{"compound": "ZrH3", "space_group": "Pm-3n", "method": "DFT (r2SCAN)", "net moment [μB/atom]": 0.00}
{"compound": "AgNaBr3", "space_group": "P21/c", "method": "hybrid DFT (HSE06)", "calculated band gap [eV]": 0.00}
{"compound": "Ir5VBaP2", "space_group": "P4/mmm", "method": "DFT-PBE", "energy of formation [eV/atom]": -0.61}
{"compound": "rocksalt LaO", "method": "r2SCAN+rVV10", "volume [Å³/atom]": 16.9}
{"compound": "TlVI3", "space_group": "P63/mmc", "method": "DFT-PBE", "energy of formation [eV/atom]": -0.51}
{"compound": "MnTcO3", "space_group": "P-1", "method": "r2SCAN+U+rVV10", "largest atomic moment [μB]": 4.02, "magnetisation [T]": 0.00, "lead of parallel spins over the best other order [meV per magnetic atom]": -110}
{"compound": "NiSrGe2", "space_group": "Cmcm", "method": "DFT (r2SCAN)", "net moment [μB/atom]": 0.00}
{"compound": "Mn2NiYO6", "space_group": "Pc", "method": "DFT (r2SCAN)", "net moment [μB/atom]": 0.50}
{"compound": "Ru4WLaGe3", "space_group": "I4mm", "method": "DFT (r2SCAN)", "volume [Å³/atom]": 16.8}
{"compound": "VCu2CsSe4", "space_group": "Pma2", "method": "DFT (r2SCAN)", "density [g/cm³]": 4.36, "energy above competing phases [meV/atom]": 20, "cohesive energy [eV/atom]": 3.75}
{"compound": "FeCuRbF7", "space_group": "Amm2", "method": "r2SCAN+U", "volume [Å³/atom]": 13.9}
{"compound": "Eu2BiAs", "space_group": "P63/mmc", "method": "DFT (r2SCAN)", "volume [Å³/atom]": 32.0}